Calculations on a surface Ta atom (bonded to 10 Ta, and to Cl and W of the adsorbate; 0.2 Å above the adsorbate-free surface's top heavy atom) beside reacted WCl5 (split into ClW (on Ta) and 4 × Cl (on Ta)) on clean Ta(110) surface (coverage 0.81 per nm²) with RPBE ΔSCF on r2SCAN+rVV10 geometries (remark: its lab check passed, but had no case like this; other products may be lower) yield a core-level Ta 4f7/2 binding energy (from the Fermi level, calibrated to one measured line) of 22.20 eV and a core-level Ta 4f7/2 binding-energy shift (relative to the substrate's own line) of 0.64 eV.